First-principles data

Task: estimate the r²SCAN result for LaYSc2Se4 in P2/m.
Answer: Bader partial charge averaged over La sites 1.46 e, Bader partial charge averaged over Y sites 1.68 e, Bader partial charge averaged over Sc sites 1.59 e and Bader partial charge averaged over Se sites -1.58 e

Q: What does r²SCAN give for BaErF5 in C2/c?
A: The Ba 5p orbital occupancy per atom is 5.9, the mean energy of the filled barium 5p states measured from the valence band edge is -8.23 eV, the Er 5d orbital occupancy per atom is 1.0, the mean energy of the filled erbium 5d states measured from the valence band edge is -2.10 eV, the F 2p orbital occupancy per atom is 5.7 and the mean energy of the filled fluorine 2p states measured from the valence band edge is -1.23 eV.